Computed values

Task: estimate the HSE06 hybrid DFT result for 15R-ZnS (R3m).
Answer: magnetic moment 0.00 μB per atom

Task: estimate the r²SCAN+rVV10 result for Cs2AgTaTe4 (#5).
Answer: magnetic moment 0.00 μB per atom

Q: What does r2SCAN meta-GGA give for TiW2 (#139)?
A: The magnetic moment is 0.00 μB per atom.

Q: What does r²SCAN+rVV10 give for GaSO3Cl2F (P1)?
A: The magnetic moment is 0.00 μB per atom.